DFT results

r2SCAN molecular dynamics gives the recoil ejection of Ge from the surface of bare Si0.5Ge0.5(100), with buckled dimers (p(2×2)) (kick along the outward normal to the Ge atom, which has 3 Ge-Ge and 1 Ge-Si bonds to the surface and lies 1.50 Å below the highest atom, 1.22 nm² cell at 0 K, one trajectory after a recoil of 9.73 eV) a magnetic moment within the Ge's atomic spheres (at 10.19 fs) of 0.00 μB, a magnetic moment within the Ge's atomic spheres (at 21.73 fs) of 0.00 μB, a magnetic moment within the Ge's atomic spheres (at 34.34 fs) of 0.00 μB, a magnetic moment within the Ge's atomic spheres (at 45.49 fs) of 0.14 μB, a magnetic moment within the Ge's atomic spheres (at 59.56 fs) of 0.07 μB and a magnetic moment within the Ge's atomic spheres (at 74.88 fs) of 0.18 μB.